Q: What does PBEsol+D3(BJ) give for T2-MgAl₂C₂ (under uniaxial strain of -1% in the [11-20] direction)?
A: The calculated band gap is 1.61 eV.